First-principles data

compound & system & theory & remark & result \\
\hline
amorphous In-Ga-Zn oxide (In:Ga:Zn = 2:3:1) & O atom (bonded to 2 In and 2 Ga; 3.64 Å from the defect) at interstitial H (charge +1; as a hydroxyl; nearest metals In at 2.5 Å, In at 2.6 Å, In at 2.8 Å, In at 2.9 Å and Ga at 3.1 Å) & r2SCAN meta-GGA & not checked against measurements; a learned potential made the glass; without the cell's charged background, about 0.2 eV higher per unit of positive charge; with the core hole its sign may differ & initial-state chemical shift of the O 1s binding energy from its mean in the defect-free film 0.34 eV; initial-state oxygen 1s core-electron binding energy minus that of the same atom without the defect 0.04 eV \\
non-crystalline In-Zn oxide of metal composition In:Zn = 1:2 & O atom (bonded to 1 In and 3 Zn; 2.41 Å from the defect) at an O vacancy holding two H (charge 0; as two H on metals; the missing O was bonded to 1 In and 3 Zn; nearest metals Zn at 1.8 Å, In at 1.8 Å, Zn at 2.2 Å, Zn at 2.7 Å and In at 3.2 Å) & r2SCAN meta-GGA & not checked against measurements; a learned potential made the glass; with the core hole its sign may differ & initial-state chemical shift of the O 1s binding energy from its mean in the defect-free film 0.22 eV; initial-state oxygen 1s core-electron binding energy minus that of the same atom without the defect 0.26 eV \\
non-crystalline In-Ga oxide of metal composition In:Ga = 2:1 & O atom (bonded to 3 In and 1 Ga; 2.74 Å from the defect) at an O vacancy with one H 4.1 Å away (charge -1; as H on metal; the missing O was bonded to 1 In and 2 Ga; the metals nearest to the vacant site are In at 1.6 Å, In at 1.6 Å, In at 2.9 Å, In at 3.2 Å and Ga at 3.5 Å) & r2SCAN meta-GGA & not checked against measurements; a learned potential made the glass; metals trap two of the electrons, and in HSE06 such forms are almost never as stable as charge +1; without the cell's charged background, about 0.2 eV higher per unit of positive charge; with the core hole its sign may differ & initial-state chemical shift of the O 1s binding energy from its mean in the defect-free film 0.35 eV; initial-state oxygen 1s core-electron binding energy minus that of the same atom without the defect -0.04 eV \\
amorphous InGaZnO_x (In/Ga/Zn molar ratio 5/1/6) & O atom (bonded to 2 In, 1 Ga and 1 Zn; to 3 In and 1 Zn without the defect; 2.38 Å from the defect) at an O vacancy holding two H (charge +2; as one H on metal and a hydroxyl; the missing O was bonded to 2 In and 1 Ga; nearest metals Ga at 1.8 Å, In at 2.3 Å, In at 2.4 Å, Zn at 3.4 Å and Zn at 3.7 Å) & r2SCAN meta-GGA & not checked against measurements; a learned potential made the glass; without the cell's charged background, about 0.2 eV higher per unit of positive charge; with the core hole its sign may differ & initial-state chemical shift of the O 1s binding energy from its mean in the defect-free film 0.46 eV; initial-state oxygen 1s core-electron binding energy minus that of the same atom without the defect 0.43 eV \\
amorphous Ga-Zn oxide (Ga:Zn = 5:1) & O atom (neighbours Ga at 1.83 Å (which has 4 O), Ga at 1.87 Å (4 O), Ga at 1.89 Å (5 O)), defect-free, quenched sample 8 & r2SCAN meta-GGA & not checked against measurements; a learned potential made the glass & initial-state chemical shift of the O 1s binding energy from its mean in the defect-free film 0.40 eV \\
amorphous In-Ga-Zn oxide (In:Ga:Zn = 1:2:1) & O atom (bonded to 1 In and 2 Ga; 3.16 Å from the defect) at interstitial H (charge -1; as a hydroxyl; nearest metals Zn at 2.5 Å, Zn at 2.5 Å, Ga at 2.6 Å, Ga at 2.6 Å and Ga at 2.9 Å) & r2SCAN meta-GGA & not checked against measurements; a learned potential made the glass; metals trap two of the electrons, and in HSE06 such forms are almost never as stable as charge +1; includes a lasting rearrangement of the glass; without the cell's charged background, about 0.2 eV higher per unit of positive charge; with the core hole its sign may differ & initial-state chemical shift of the O 1s binding energy from its mean in the defect-free film 0.28 eV; initial-state oxygen 1s core-electron binding energy minus that of the same atom without the defect 0.13 eV \\
non-crystalline Ga-Zn oxide of metal composition Ga:Zn = 1:5 & O atom (bonded to 4 Zn; 3.79 Å from the defect) at interstitial H (charge -1; as a hydroxyl; nearest metals Zn at 2.2 Å, Zn at 2.4 Å, Zn at 2.4 Å, Zn at 2.4 Å and Zn at 2.8 Å) & r2SCAN meta-GGA & not checked against measurements; a learned potential made the glass; it may ionize in a larger cell; metals trap two of the electrons, and in HSE06 such forms are almost never as stable as charge +1; includes a lasting rearrangement of the glass; without the cell's charged background, about 0.2 eV higher per unit of positive charge; with the core hole its sign may differ & initial-state chemical shift of the O 1s binding energy from its mean in the defect-free film 0.03 eV; initial-state oxygen 1s core-electron binding energy minus that of the same atom without the defect -0.02 eV \\
non-crystalline Ga-Zn oxide of metal composition Ga:Zn = 1:2 & O atom (neighbours Ga at 1.86 Å (which has 5 O), Zn at 1.97 Å (4 O), Zn at 1.99 Å (4 O), Zn at 2.28 Å (3 O); 2.77 Å from the defect) at interstitial H (charge -1; as H on metal; nearest metals Zn at 1.6 Å, Ga at 2.9 Å, Zn at 3.0 Å, Zn at 3.2 Å and Ga at 3.4 Å) & r2SCAN meta-GGA & not checked against measurements; a learned potential made the glass; usually not the lowest form at this charge; without the cell's charged background, about 0.2 eV higher per unit of positive charge; with the core hole its sign may differ & initial-state chemical shift of the O 1s binding energy from its mean in the defect-free film -0.06 eV; initial-state oxygen 1s core-electron binding energy minus that of the same atom without the defect -0.60 eV \\
amorphous InGaZnO_x (In/Ga/Zn molar ratio 1/4/1) & O atom (bonded to 1 In, 1 Ga and 1 Zn; 3.73 Å from the defect) at an O vacancy (charge 0; the missing O was bonded to 1 In and 2 Ga; nearest metals Ga at 1.8 Å, In at 1.8 Å, Ga at 2.6 Å, Ga at 3.3 Å and Ga at 3.3 Å) & r2SCAN meta-GGA & not checked against measurements; a learned potential made the glass; with the core hole its sign may differ & initial-state chemical shift of the O 1s binding energy from its mean in the defect-free film -0.34 eV; initial-state oxygen 1s core-electron binding energy minus that of the same atom without the defect 0.09 eV \\
non-crystalline Ga-Zn oxide of metal composition Ga:Zn = 1:1 & O atom (bonded to 1 Ga and 3 Zn; 3.32 Å from the defect) at an O vacancy holding one H (charge -1; as H on metal; the missing O was bonded to 2 Ga and 1 Zn; nearest metals Zn at 1.7 Å, Ga at 1.9 Å, Zn at 2.5 Å, Zn at 3.0 Å and Ga at 3.1 Å) & r2SCAN meta-GGA & not checked against measurements; a learned potential made the glass; metals trap two of the electrons; includes a lasting rearrangement of the glass; without the cell's charged background, about 0.2 eV higher per unit of positive charge; with the core hole its sign may differ & initial-state chemical shift of the O 1s binding energy from its mean in the defect-free film 0.27 eV; initial-state oxygen 1s core-electron binding energy minus that of the same atom without the defect 0.19 eV \\